Calculated properties

Formula & Space group & Functional & Remark & Energy cost of CO$_{2}$ loss [eV per molecule] \\
\hline
Na$_{2}$Mg$_{6}$(CO$_{3}$)$_{7}$ & P-62c & HSE06 hybrid DFT & the crystal is unstable & 0.93 \\
Na2Mg(CO3)2 & R-3 & HSE06 hybrid DFT & - & 1.21 \\